Calculated properties

Crystal & Space group & Case & Theory & Result \\
\hline
Ni2Al2Si & P-3m1 & (01-11) surface & RPBE & RPBE ΔE_ads(*C) 3.07 eV; RPBE ΔE_ads(*O) -0.09 eV; difference in energy of adsorption (C minus O) at the GGA-RPBE level 3.16 eV \\
Pd4As3Se5 & R3 & (10-11) surface & RPBE & RPBE ΔE_ads(*C) 3.72 eV; RPBE adsorption energy of CH₃ 0.62 eV; DFT-RPBE adsorption energy of atomic carbon minus that of CH₃ 3.10 eV \\
Rh2HfSn & I4/mmm & (112) surface & RPBE & RPBE ΔE_ads(*C) 3.10 eV \\
tetragonal SmNi₂Ge₂(1 0 3) & I4/mmm & - & RPBE & RPBE ΔE_ads(*C) 2.75 eV; RPBE ΔE_ads(*O) -0.74 eV; difference in energy of adsorption (C minus O) at the GGA-RPBE level 3.48 eV \\
RhGeP & P21/c & (100) surface & RPBE & RPBE ΔE_ads(*C) 3.90 eV; RPBE adsorption energy of CH₃ 0.60 eV; DFT-RPBE adsorption energy of atomic carbon minus that of CH₃ 3.29 eV \\
hexagonal Cu₂ZrSn(11-20) & P6₃/mmc & - & RPBE & RPBE ΔE_ads(*C) 2.23 eV \\
tetragonal AcPdBi₂(0 0 1) & P4/nmm & - & RPBE & RPBE ΔE_ads(*C) 4.08 eV; RPBE adsorption energy of CH₃ 1.13 eV; DFT-RPBE adsorption energy of atomic carbon minus that of CH₃ 2.96 eV \\
orthorhombic W₂ReSi₆(3 1 0) & Immm & - & RPBE & RPBE ΔE_ads(*C) 1.68 eV; RPBE ΔE_ads(*O) -0.69 eV; difference in energy of adsorption (C minus O) at the GGA-RPBE level 2.37 eV \\